C-type scandium(III) oxide, substitutional Si on the Sc site neighboring substitutional F on the O site (Si_Sc–F_O) by DFT (r2SCAN) -> metastable transition level above valence band (+2/+1) 4.05 eV, metastable transition level above valence band (+1/0) 3.81 eV, metastable transition level above valence band (0/-1) 4.46 eV, metastable transition level above valence band (-1/-2) 4.46 eV
InGaZnO4 (indium gallium zinc oxide) (P2/m), Ga vacancy neighboring Zn on the Ga site (V_Ga–Zn_Ga), an ordered alloy by DFT (r2SCAN) (remark: the host may rearrange around Zn_Ga–v_Ga(-1)) -> metastable transition level above valence band (-1/-2) 0.92 eV
alpha-quartz silicon dioxide, substitutional N on the O site neighboring substitutional C on the O site (N_O–C_O) by hybrid DFT (HSE06) (remark: C_O–N_O(-1) has rearranged away from the named sites; C_O–N_O(-1) may not be converged) -> metastable transition level above valence band (-1/-2) 7.00 eV, metastable transition level below conduction band (-1/-2) 0.79 eV
beta-gallia, substitutional Sn on the Ga site neighboring substitutional S on the O site (Sn_Ga–S_O) by DFT (r2SCAN) -> metastable transition level above valence band (+3/+2) 0.59 eV, metastable transition level above valence band (+2/+1) -0.10 eV